Simulation summary

Compound; Symmetry; Theory; Enthalpy of formation [eV per atom]
Nb6MoRu; Pm-3; DFT (r2SCAN); -0.1
PbCeOS2; P4/nmm; DFT (r2SCAN); -2.0